{"compound": "rhodium", "space_group": "Fm-3m", "system": "compression ∥ [111], all other σ_ij = 0", "method": "RPBE", "remark": "past the first instability in r2SCAN", "true stress in compression at 12% strain [GPa]": 61.2, "true stress in compression at 14% strain [GPa]": 67.7, "true stress in compression at 15% strain [GPa]": 68.2, "true stress in compression at 16% strain [GPa]": 68.1, "true stress in compression at 16.5% strain [GPa]": 65.9, "true stress in compression at 17% strain [GPa]": 62.5}
{"compound": "LiNbO3", "space_group": "R3c", "system": "LiNbO3-type structure, in compression along [0001], other stresses relaxed", "method": "r2SCAN", "true stress in compression at 12% strain [GPa]": 25.4, "true stress in compression at 14% strain [GPa]": 29.8, "true stress in compression at 16% strain [GPa]": 34.2}